DFT results

orthorhombic ZrMoWN3 (Cmc21) / BLYP (remark: doubtful: it includes the strain energy of another functional's geometry) / enthalpy of mixing ΔH_mix from the Cmc21 end members ZrMo2N3 and ZrW2N3 -0.768 meV per atom